amorphous InGaZnO4 of low density (5.53 g/cm³), O atom (bonded to 3 In; to 2 In and 1 Ga without the defect; 2.72 Å from the defect) at interstitial H (charge -1; as a hydroxyl; nearest metals Ga at 2.3 Å, Ga at 2.4 Å, Ga at 3.0 Å, Ga at 3.0 Å and Ga at 3.1 Å) by r²SCAN (remark: not checked against measurements; a learned potential made the glass; metals trap two of the electrons, and in HSE06 such forms are almost never as stable as charge +1; includes a lasting rearrangement of the glass; without the cell's charged background, about 0.2 eV higher per unit of positive charge; with the core hole its sign may differ) -> initial-state O 1s core-level shift (CLS) from the mean O binding energy in the defect-free film -1.03 eV, O 1s BE shift (initial state only, same atom, defective minus pristine) -0.75 eV